Computed values

r2SCAN ΔSCF on HSE06 geometries gives a Si atom (bonded to 3 O at 1.62 to 1.65 Å and 1 Si at 2.41 Å; 1.3 Å from the defect's centre; 3.6 Å into the amorphous SiO2 from the interface) at an O vacancy (charge 0; 4.3 Å into the amorphous SiO2 from the interface) in a stack of SiO2 on (1-100)-oriented GaN (remark: atoms' shifts narrowly missed their lab check; one small model of the interface; the frozen core made Si's shifts 12% too large in test molecules) a Si 2p BE shift (reference: mean peak position inside the amorphous SiO2, defect absent) of -0.84 eV. optB86b-vdW gives monolayer SnS2 on a polar monolayer of α-In2Se3-type Ga2Se3 (1×1 on 1×1 cells, the polar layer strained to fit, the polar layer's dipole towards SnS2, which lies on its fourfold side) (remark: not checked against measurements; rough, as the gap is nearly or fully closed) a ΔV (vacuum above minus vacuum below) of 0.429 V. RPBE//rev-vdW-DF2 gives the reaction 2 Ni(CH2CHCH2)2(g) + 3 Al(CH3)3(g) → Ni2Al3(s) + 4 CH3CHCH2(g) + 13/4 C2H4(g) + 5/2 CH4(g) (remark: this method missed its lab check, putting depositions too far uphill) an electronic reaction energy ΔE_r of -4.78 eV, a reaction free energy at 200 °C with each gas at 1 bar of -7.15 eV, a reaction free energy at 300 °C with each gas at 1 bar of -7.66 eV and a reaction free energy at 400 °C with each gas at 1 bar of -8.15 eV. vdW-DF2 predicts that Ti(OiPr)4 adsorbed on bare Al(111) (0.69 intact molecules per nm²) (remark: the same calculation in r2SCAN+rVV10 missed its lab check) has an adsorbate binding energy E_b (more negative = stronger binding) of -1.31 eV. binary-encounter-Bethe (BEB) theory on Hartree-Fock orbitals with an ωB97M-V threshold gives gaseous SnH2(NMe2)2 (name: bis(dimethylamido)dihydridotin) (remark: this method missed its lab check) a peak total electron-impact ionisation cross-section of 20.1 Å². harmonic transition-state theory on r2SCAN+rVV10//rev-vdW-DF2 gives C–SiH3 bond scission in cyclo[C(CH2CH3)(SiH3)CHCHCHCH]* giving (EtCp)* + SiH3* on Ni/Si-terminated NiSi(010) (lattice axes b < a < c) (remark: the same calculation in rev-vdW-DF2 missed its lab check on barriers; a pose with a barely broken bond is lower) a log10 of the reverse rate constant in s⁻¹ at 300 °C, per site at unit coverages of -1.5. LC-ωPBE-D3(BJ)/SMD//B3LYP-D4 gives the aqueous oxidation of the Si-Ge bond of SiH(GeH3)(OH)-GeH3 (a cluster model of SiGe) by H2O2 with HF (3 further explicit waters, etchant at 1 mol/L, its parts already together, multistep oxidation) (remark: this method missed its lab check) a G_rel of the reactant complex (RC) at 25 °C, with the infinitely separated reactants set to zero of 15.6 kJ/mol, a G(TS1) − ΣG(isolated reactants) at 25 °C (Si–O bond formation and 5 H transfers) of 61.5 kJ/mol, a ΔG(separated reactants → intermediate adduct) at 25 °C of 43.7 kJ/mol, a Gibbs free energy of TS2 relative to separated reactants (Ge–O formation, Si–Ge cleavage, O–O cleavage and 3 H transfers, 25 °C) of 105.7 kJ/mol and a Gibbs free energy of the product complex relative to the separated reactants at 25 °C of -446.2 kJ/mol. r2SCAN+rVV10 predicts that a gain peak (mostly the umbrella of CH3 bonded to C) in the infrared difference spectrum (after less before, reacting groups only, field normal to the surface, 20 cm-1 line width) of the step O-H* + O-Si(nPr)Cl2* → (O)2Si(nPr)Cl* + HCl (earlier: Si(nPr)Cl3 binds at O-H and loses Cl as HCl) on amorphous SiO2 surface carrying 4.1 × 10¹⁴ OH/cm² (computational cell 1.5 nm² in area) (remark: not checked against measurements; one small patch, and a learned potential made the glass; the product may have lower forms) has an increase in I_IR per cell, reported as one line of the same peak amplitude of 1.4 km/mol. RPBE at r2SCAN's lattice gives a complex of an O atom occupying a F lattice site and a vacant F site in cubic Ca1 F2 (space group Fm-3m) (charge state -1, C_2v symmetry) a ⟨d(O–Ca)⟩ over 4 Ca neighbors of the defect O of 2.214 Å. ωB97M-V/C-PCM//B3LYP-D4 gives the reaction in which aqueous H2O2 retains its O–O bond while splitting the Hf–N bond of a HfF3-NH2 cluster mimicking an oxidized hafnium nitride surface (microsolvated by 3 extra waters, 1 mol/L etchant, metal binds the entering ligand first) (remark: this method missed its lab check; includes the metal's uptake of water; the metal may hold too few waters) a G_rel of the reactant complex (RC) at 25 °C, with the infinitely separated reactants set to zero of -183.4 kJ/mol, a first transition-state free energy referenced to the reactants at infinite separation (hafnium–oxygen bond formation, 25 °C) of -159.4 kJ/mol, a free energy of intermediate 1 (bond not yet cleaved, new ligand other than water bound to the metal) at 25 °C with respect to the separated reactants of -169.5 kJ/mol, a Gibbs energy ΔG at 25 °C of transition state 2 (3 hydrogen transfers) referenced to infinitely separated reactants of -150.4 kJ/mol, a Gibbs free energy of the second intermediate (bond intact, new non-water ligand on the metal) relative to the separated reactants at 25 °C of -196.6 kJ/mol and a Gibbs free energy of TS3 (Hf-N bond cleavage and H transfer) relative to the separated reactants at 25 °C of -153.4 kJ/mol. DD-RSH-CAM predicts that an interstitial Cl atom in luzonite Ga0.75Al0.25As (space group P-43m) (atomically ordered alloy) has a d_NN(Cl–Al) at q = +1 of 2.20 Å and a d_NN(Cl–Al) at q = -1 of 2.27 Å. PBEsol ΔSCF on r2SCAN+rVV10 geometries predicts that a Si atom (in SiH2; bonded to 2 H, and to 3 Cu of the surface) of the adsorbed product of the step SiH3* → SiH2* + H* (earlier: SiH4 dissociates at its bond to H) on clean (111) surface of copper (surface coverage 1.14 nm⁻²) (remark: not checked against measurements; the product may have lower forms) has a shift in Si 2p3/2 core ionisation energy (binding energy plus adsorbate-free surface work function) relative to silicon attached to 4 H in SiH4 gas of -2.83 eV. HSE gives a complex of a F atom occupying a N lattice site and a P atom occupying a N lattice site in Ga1 N1 (charge +1, spin 1/2, about C1 symmetry, nucleus: N with 4 Ga at 1.92 to 1.96 Å, 3.43 Å from the atom with the most spin, mean of 2 alike) (remark: this charge is never the stable one; the sign means little, as η is near 1) a ¹⁴N quadrupole coupling constant e²qQ/h of 0.32 MHz and an asymmetry parameter η of 0.97. harmonic transition-state theory on rev-vdW-DF2 predicts that CH2CHO* → CH2CO* + H* on Pt(111) (remark: this method missed its lab check on barriers) has a base-10 logarithm of the forward reaction rate constant in s⁻¹ at 200 °C of 10.8, a base-10 logarithm of the forward reaction rate constant in s⁻¹ at 300 °C of 11.2, a base-10 logarithm of the forward reaction rate constant in s⁻¹ at 400 °C of 11.5 and a log10 of the reverse rate constant in s⁻¹ at 300 °C, per site at unit coverages of 4.3. rev-vdW-DF2 gives CH2NCH2 adsorbed on Al/Cu-terminated η2-CuAl(001) (axes b < c < a) a minimum adsorbate–surface C–Al distance of 2.16 Å, a minimum adsorbate–surface N–Al distance of 1.94 Å, a carbon–hydrogen bond length in the adsorbate of 1.10 Å and a carbon–nitrogen bond length in the adsorbate of 1.41 Å. HSE gives a complex of an Al atom occupying a Si lattice site and a Si antisite on the N site in beta-Si3N4 (charge +1, spin 1/2, on the N site with 3 Si at a mean 1.73 Å, about C1 symmetry, nucleus: Si with 3 N at 1.70 to 1.73 Å and 1 Si at 2.21 Å, 2.21 Å from the atom with the most spin) (remark: this charge is never the stable one) a Voronoi atomic spin population ρ of 0.032 electrons, a PAW-sphere s spin population of the atom of 0.004 electrons, a p-orbital spin population in the atom's PAW sphere of 0.010 electrons and a d contribution to the site's PAW-sphere spin magnetisation of 0.004 electrons. rev-vdW-DF2 gives PF3 adsorbed on Al/Rh-terminated RhAl(110) precovered with 7.9 P per nm² (1.01 nm² cell) (remark: this method missed its lab check on clean surfaces; the layer has a lower arrangement that the search missed; the search may have missed a lower arrangement of the layer; it binds differently on the clean surface) a coverage-induced change in adsorption energy from the clean surface (positive if weaker) of 1.34 eV. r2SCAN+rVV10 gives the 180° domain wall on (10-10) in wurtzite Al0.667Ca0.167Hf0.167N (the zigzag inversion boundary IDB*, one random arrangement of 216 sites) an a_single-domain of 3.314 Å and a lattice parameter c of a single domain of 5.078 Å. LDA predicts that wurtzite ZnO with Zr on 4.17% of the cation sites and compensating vacancies on 4.17% of the cation sites (stress-free, one quasi-random Zn44Zr2O48 cell) (remark: not checked against measurements) has an a lattice parameter of 3.208 Å and a c-axis lattice constant of 5.098 Å. ωB97X-D3(BJ) predicts that gaseous Zr(tBu)(OMe)3⁻ (doublet, anion of: (tert-butyl)trimethoxozirconium) (remark: the ion is at best metastable) has a highest single-ligand methoxide spin population (Hirshfeld analysis) of 0.06. LC-ωPBE-D3(BJ)/SMD//B3LYP-D4 gives H3PO4-mediated Si–N bond hydrolysis in SiF3–NHBH2 (SiBN cluster model) in water (extra explicit waters: 3, etchant: 1 M, mechanism: associative) (remark: this method missed its lab check; no saddle was found, so a constrained structure stands in for it) a first transition-state free energy referenced to the reactants at infinite separation (silicon–oxygen bond formation, 25 °C) of 50.9 kJ/mol. LAK on r2SCAN geometries predicts that an O atom (bonded to 3 In and 1 Ga; to 2 In and 1 Ga without the defect; 2.84 Å from the defect) at an O vacancy with one H 3.6 Å away (charge -1; as H on metal; the missing O was bonded to 1 In and 2 Ga; the metals nearest to the vacant site are In at 1.5 Å, Ga at 1.7 Å, In at 2.5 Å, Ga at 3.0 Å and Ga at 3.3 Å) in In-Ga-O in the amorphous phase (In:Ga at. ratio 1:2) (remark: such values missed their lab check; a learned potential made the glass; metals trap two of the electrons, and in HSE06 such forms are almost never as stable as charge +1) has a C_Q (e²qQ/h) of ¹⁷O of -1.50 MHz. PBE0-D3(BJ)//ωB97X-D3(BJ) predicts that W(NH2)2F4 + NH3 → W(NH2)3F3 + HF (gas-phase protonolysis) (remark: the same calculation in ωB97M-V missed its lab check on transition metals' reaction enthalpies) has an enthalpy of reaction at 298 K of 41.5 kJ/mol. HSE06 ΔSCF on r2SCAN+rVV10 geometries gives an O atom (in a molecule with no bond to the surface; bonded to C; accepting an H bond from O) of intact adsorbed EtCOOH on Si(100)-(2×1), with one OH and one H on each dimer, and every OH on the same side of the row (coverage 0.85 per nm²) (remark: the surface is metastable, as it has a lower form; at best metastable, as a reacted form is lower) a BE(O 1s) relative to E_vac of the surface prior to adsorption (single-line experimental calibration) of 536.57 eV.